Simulation summary

formula; system; theory; remark; barrier height measured from the adsorbed state [eV]; saddle-point energy relative to the isolated reactants [eV]
methylated amorphous SiO2 with 2.8 × 10¹⁴ Si-CH3/cm² and 1.4 × 10¹⁴ OH/cm² (SiOCH model); reaction OH* + MeSH → SMe* + H2O (MeSH = methanethiol), 1.45 nm² cell; optB88-vdW//r2SCAN+rVV10; "r2SCAN+rVV10 missed its lab check on barriers; one patch of a glass that a learned potential made; the slab may have a lower form"; 1.66; 1.00